Calculated properties

At the DFT-PBEsol level, the band of the symmetric Si-C stretch of CH3 bonded to Si (mixed with the symmetric Si-O stretch of O bonded to two Si; 4 modes per cell) on trimethylsilylated α-cristobalite SiO$_{2}$(101) (2.4 OSiMe3/nm², 2.4 OH/nm²) (1.6 nm² surface cell) (remark: one of several forms of this termination) shows an average bond length for the stretching mode of 1.865 Å. According to r²SCAN+rVV10, the band of the C-H stretch of CH3 bonded to Si (the lower in wavenumber of 2 such; one mode per cell) at the reacting site after the step SiMe3Cl → SiMe3* + Cl* on bare α-Al2O3(0001) (1.4 nm² cell) (remark: other bonds also changed, which the equation doesn't show; the product may have lower forms) has an average bond length for the stretching mode of 1.115 Å and a Cartesian interatomic force constant along the bond of 25.3 eV/Å². At the r²SCAN+rVV10 level, the band of the O-H stretch of weakly hydrogen-bonded OH bonded to Si (one mode per cell) at the reacting site after the step O-H* + HfCl4 → O-HfCl3* + HCl on OH–Si(111) with one OH on every atop site (1.2 nm² surface cell) (remark: an idealized termination; the product may have lower forms) shows an average bond length for the stretching mode of 0.972 Å, a Cartesian interatomic force constant along the bond of 44.9 eV/Å² and a H···Cl H-bond distance of 2.36 Å. At the rev-vdW-DF2 level, the band of the Hf-O stretch of OH bonded to Hf (mixed with the bend of OH bonded to Hf; 2 modes per cell) at the reacting site before the step O-H* + MoO2Cl2 → O-MoO2Cl* + HCl on HfO$_{2}$ (amorphous, surface OH: 6.7 nm⁻²) (1.2 nm² surface cell) (remark: one small patch, and a learned potential made the glass) shows an average bond length for the stretching mode of 2.023 Å. According to rev-vdW-DF2, the band of the Ga-O stretch of OH bonded to Ga (mixed with the bend of OH bonded to two Zn; the lower in wavenumber of 2 such; 2 modes per cell) at the reacting site before the step O-H* + WF6 → O-WF5* + HF on InGaZnO$_{4}$ (amorphous, surface OH: 6.9 nm⁻²) (1.2 nm² surface cell) (remark: one small patch, and a learned potential made the glass) has an average bond length for the stretching mode of 1.840 Å. According to DFT-PBEsol, the band of the C-H stretch of CH bonded to three C (the higher in wavenumber of 2 such; 3 modes per cell) at the reacting site after the step C-H* + Hf(NMe2)4 → C-Hf(NMe2)3* + HNMe2 on H/diamond(111) (one H on each outermost C) (0.9 nm² surface cell) (remark: the product may have lower forms) has an average bond length for the stretching mode of 1.113 Å. According to DFT-PBEsol, the band of the symmetric Mo-Si stretch of SiH bonded to four Mo (one mode per cell) at the reacting site after the step SiH3* → SiH2* + H* (earlier: SiH4 dissociates at its bond to H) on Mo(110) with no preadsorbed species (1.1 nm² surface cell) (remark: the product may have lower forms) has an average bond length for the stretching mode of 2.592 Å. According to rev-vdW-DF2, the band of the antisymmetric C-H stretch of CH2 bonded to C and Ir (one mode per cell) at the reacting site after the step Pt(MeCp)Me3 → C9H15Pt* + H* (Pt(MeCp)Me3 dissociates at a C-H bond of the ring's methyl) on Ir(111) with 0.25 ML of O in fcc hollows, (2×2) (1.0 nm² surface cell) (remark: the product may have lower forms) has an average bond length for the stretching mode of 1.100 Å. According to DFT-PBEsol, the band of the symmetric N-H stretch of NH2 bonded to two Ru (one mode per cell) at the reacting site before the step NH2* → NH* + H* (earlier: NH2 is adsorbed alone) on Ru(0001) with no preadsorbed species (1.0 nm² surface cell) has an average bond length for the stretching mode of 1.027 Å. At the r²SCAN+rVV10 level, the band of the Si-N stretch of NH2 bonded to Si (2 modes per cell) at the reacting site before the step N-H* + SiMe2(NMe2)2 → N-SiMe(NMe2)2* + CH4 on β-Si$_{3}$N$_{4}$(0001) with 6.0 NH$_{2}$/nm² and 6.0 NH/nm² (1.5 nm² surface cell) shows an average bond length for the stretching mode of 1.728 Å and a Cartesian interatomic force constant along the bond of 20.2 eV/Å². According to DFT-PBEsol, the band of the C-H stretch of CH3 bonded to N (the highest in wavenumber of 3 such; 3 modes per cell) at the reacting site after the step O-H* + Hf(NMe2)4 → O-Hf(NMe2)3* + HNMe2 on hydroxylated MgO(111) with 13.1 bridging OH groups per nm² (0.9 nm² surface cell) (remark: the product may have lower forms) has an average bond length for the stretching mode of 1.105 Å. According to rev-vdW-DF2, the band of the Ga-N stretch of N bonded to three Ga and Hf (mixed with the antisymmetric Hf-N stretch of N bonded to three Ga and Hf; symmetric Ga-N stretch of N bonded to three Ga and Hf; the lower in wavenumber of 2 such; one mode per cell) at the reacting site after the step HfCl4 → HfCl3* + Cl* on bare GaN(10-10) (1.0 nm² cell) (remark: the product may have lower forms) has an average bond length for the stretching mode of 2.015 Å. At the rev-vdW-DF2 level, the band of the Si-H stretch of SiH bonded to Ge and two Si (one mode per cell) at the reacting site before the step H* + H* → H2(g) (at the two atoms of one dimer (Si-H and Si-H)) on otherwise clean Si0.75Ge0.25(001)-2×1 (2.4 nm² surface cell) shows an average bond length for the stretching mode of 1.506 Å. At the r²SCAN+rVV10 level, the band of the Ge-N stretch of N bonded to two C and Ge (mixed with the symmetric N-C stretch of CH3 bonded to N; one mode per cell) at the reacting site after the step Ge-H* + SiMe3(NMe2) → Ge-NMe2* + SiHMe3 on Ge(100)-(2×1), with one H on each dimer atom (1.3 nm² cell) (remark: the product may have lower forms) shows an average bond length for the stretching mode of 1.862 Å, a Cartesian interatomic force constant along the bond of 14.6 eV/Å² and a participation of the named motion in the band of 61 %.